Sc<sub>2</sub>VFeO<sub>6</sub> [P2<sub>1</sub>/c] by r2SCAN => net spin moment 0.67 Bohr magnetons per atom
Rb<sub>2</sub>Ti<sub>6</sub>O<sub>13</sub> [C2/m], neutral Ti monovacancy (site 1 of 3), 42-atom simulation cell, with respect to the elemental phases by SevenNet-l3i5 (machine-learned potential) => E<sub>f</sub> 12.20 eV
CoPd<sub>2</sub>Ni [Cmmm], Pt replacing Ni, substituted fraction x = 1/8 by r2SCAN (remark: doubtful: the cell isn't fully relaxed) => electronic density of states near the Fermi level (within about 0.4 eV) 0.869 states/eV per atom, electron spin polarization in an energy window around E<sub>F</sub> -65.85 %, cell spin magnetic moment 28.29 μ_B, maximum local spin moment 2.238 μ_B
OsHCl6 [C2/m] by mBEEF => maximum local spin moment 1.921 μ_B
MgYAl [P31m], Ga substituting for Al (next to 3 Mg and 6 Y), 1 in 9 by HSE06 (remark: doubtful: it includes the strain energy of another functional's geometry) => ΔE<sub>sub</sub> -0.56 eV
Ca<sub>2</sub>LaInSe<sub>2</sub>S<sub>2</sub> [P2/m] by MACE-MPA-0+D3(BJ) (machine-learned potential) => S-wave velocity of the polycrystalline material 2.268 km/s, Debye temperature Θ<sub>D</sub> from the average sound velocity 253.1 K
Cr4SnS8 [F-43m] by PBEsol => net spin moment 0.88 Bohr magnetons per atom
La<sub>5</sub>Zn<sub>2</sub>Sn [I4/mcm], In replacing Zn, substituted fraction x = 1/8 by WC (remark: doubtful: it includes the strain energy of another functional's geometry) => ΔE<sub>sub</sub> -0.49 eV
Ti<sub>3</sub>Fe<sub>2</sub>Ru<sub>4</sub>Si<sub>3</sub> [Imm2] by SevenNet-l3i5 (machine-learned potential) => incompressibility 243 GPa
ordered Mg<sub>0.5</sub>Zn<sub>0.5</sub>S<sub>0.75</sub>Te<sub>0.25</sub> [Cm] by PET-MAD-S 1.6 (machine-learned potential) => atomic volume 23.3 A^3/atom
MnGa<sub>2</sub>S<sub>3</sub>Te [P1], neutral S monovacancy (site 2 of 3), supercell of 35 atoms by PBEsol+DMFT => maximum PM-phase persistent d-shell moment 4.799 μ_B, largest instantaneous d-shell moment m<sub>inst</sub> 4.821 μ_B
YPd3Au4 [I4/mmm], (100) surface, 8.1 Å film by r2SCAN => specific surface energy 1.20 J/m2
ScInMnSe3 [Cmcm], (110) surface, 3.7 Å film by HSE06 (remark: not the ground state; doubtful) => electron affinity χ 3.57 eV
Ca<sub>5</sub>Si<sub>2</sub>Bi [Fmmm], neutral Bi monovacancy, supercell of 32 atoms by HSE06 => electronic density of states near the Fermi level (within about 0.4 eV) 0.244 states/eV per atom
AlB<sub>2</sub>, thin film exposing the (11-20) face, thickness ≈ 8 Å by WC => electron work function 4.92 eV
CaY<sub>2</sub>Te<sub>3</sub>, thin film exposing the (010) face, approximately 9 Å thick, with Mg on the outermost Ca sites by LDA => electronic density of states near the Fermi level (within about 0.2 eV) 0.598 states/eV per atom